Q: What does ωB97X-D3(BJ) give for the gas-phase conversion of RhF5I to RhF4I2 via protonolysis by HI with release of HF (remark: spin-contaminated; a ground state's spin is unsure)?
A: The first reactant's reacting Rh–F bond length is 1.82 Å, the Mayer bond order (MBO) of the reactive Rh–F bond in the first reactant is 0.87 and the q_Hirshfeld(Rh) in the first reactant is 0.81 e.